DFT results

When a Ta-on-Zr substitution (Ta_Zr) in SnTiZr2 [P4/mmm] (substituted fraction x = 1/16) is calculated with GAM, the density of states within about 0.4 eV of the Fermi level is 1.306 states/eV per atom.
We ran DFT-HSE06 on C substituting for B in YNi3AuB [P-31m] (1 in 6) and found that its density of states within about 0.4 eV of the Fermi level is 0.333 states/eV per atom.
We ran DFT-PBEsol on Ni3CuPt3Co [C2] (remark: doubtful: it relaxed to a cell whose proportions differ from the given one's by over 8%) and found that its density of states within about 0.4 eV of the Fermi level is 1.312 states/eV per atom, its spin polarisation near the Fermi level is -44.13 %, its largest spin moment on one atom is 1.867 μB and its energy of mixing from CoPt3Ni4 and CoPt3Cu4 in the Imm2 structure is 10.31 meV/atom.
When an Al-on-Pd substitution (Al_Pd) in merenskyite (palladium ditelluride) (substituted fraction x = 1/9) is calculated with DFT-PBEsol, the density of states within about 0.4 eV of the Fermi level is 0.446 states/eV per atom.
We ran HISS on CaCu2Sb2O4Se2 [I4/mmm] and found that its density of states within about 0.4 eV of the Fermi level is 0.239 states/eV per atom.
When VMoNi14 [Imm2] is calculated with LDA (VWN), the density of states within about 0.4 eV of the Fermi level is 1.488 states/eV per atom.
We ran DFT-r2SCAN on Ba2S [P4/nmm] and found that its density of states within about 0.4 eV of the Fermi level is 0.760 states/eV per atom.
We ran DFT-PBEsol on W substituting for Ge in Hf5Ge3 [P63/mcm] (1 in 12) and found that its density of states within about 0.4 eV of the Fermi level is 0.572 states/eV per atom.